First-principles data

Formula & Space group & Case & Method & Formation energy [eV per atom] \\
\hline
NpRuB$_4$ & Pbam & - & DFT-r2SCAN & -0.6 \\
CoGeO4 & Cmmm & - & DFT-r2SCAN & -1.4 \\
K$_2$LiScP$_2$ & Pccm & - & HSEsol & -0.9 \\
Ba(OH)F·H$_2$O & Pm & spin-unpolarized & r2SCAN+rVV10 & -2.0 \\
Hf$_2$Ti$_3$Nb$_3$Ge$_2$ & I$\bar{4}$m2 & - & DFT-r2SCAN & -0.4 \\
Ba2FeTiO6 & I4/mmm & - & DFT-r2SCAN & -2.8 \\
CsNbI$_4$Cl$_2$ & I$\bar{4}$m2 & - & HSEsol & -1.1 \\
MnFeCoP & F$\bar{4}$3m & - & DFT-r2SCAN & -0.2 \\